Task: estimate the HSE06-D3(BJ) result for the band of the O-H stretch of weakly hydrogen-bonded OH bonded to Si (the lower in wavenumber of 2 such; 4 modes per cell) on alpha-cristobalite SiO2 (101) surface carrying 4.9 × 10¹⁴ single silanols/cm² (1.6 nm² per periodic cell) (remark: such values missed their lab check in r2SCAN+rVV10).
Answer: intensity-weighted band center in the harmonic approximation 3776 cm-1